First-principles data

| Formula | Case | Theory | Remark | Result |
|---|---|---|---|---|
| InGaZnO₄ with an amorphous structure | one N2 molecule, most favorable site in one cell, center to nearest glass atom 1.2 Å before insertion, shortest contact after insertion 2.57 Å for N–O, no thermal motion | r2SCAN+rVV10 | a learned potential made the glass; bonds of the glass change | molecular Bader charge -0.16 e; guest molecule bond length 1.119 angstrom; max. atomic displ. (host atoms) 1.45 angstrom; glass strain energy 0.36 eV; residual network strain energy once the penetrant is removed 0.06 eV |
| a-SiO_x with x = 1.5 (simulation cell: Si₄₄O₆₆) | one NH3 molecule, TS geometry at one supercell's bottleneck, centred 2.77 Å from the nearest atom of the empty host, with a closest H–O contact of 2.32 Å | r2SCAN+rVV10 | the glass is a bond-switching model; for the intact gas, which may also react with the glass; the gas only turns or shifts at the saddle; one of the path's saddles is unconfirmed, so the barrier may be too low | molecular Bader charge 0.01 e; largest bond distance within the molecule 1.017 angstrom; max. atomic displ. (host atoms) 0.14 angstrom; glass strain energy 0.07 eV |
| GeSe₂ with an amorphous structure | one H2O molecule, TS geometry at one supercell's bottleneck, centred 2.38 Å from the nearest atom of the empty host, with a closest H–Se contact of 2.55 Å | r2SCAN+rVV10 | a learned potential made the glass | molecular Bader charge -0.04 e; largest bond distance within the molecule 0.971 angstrom; max. atomic displ. (host atoms) 1.12 angstrom; glass strain energy 0.23 eV |
| ZrO₂ with an amorphous structure | one triplet O2 molecule, lowest-energy interstitial site of one cell, centre 2.09 Å from the nearest pristine host atom, shortest nonbonded contact O···O 2.39 Å, static configuration | r2SCAN+rVV10 | a learned potential made the glass; bonds of the glass change; the search can miss sites where the gas takes an electron or reacts | molecular Bader charge -0.15 e; on-molecule spin as a fraction of the free-molecule spin (S/S_free) 0.92; guest molecule bond length 1.229 angstrom; max. atomic displ. (host atoms) 0.51 angstrom; glass strain energy 0.44 eV |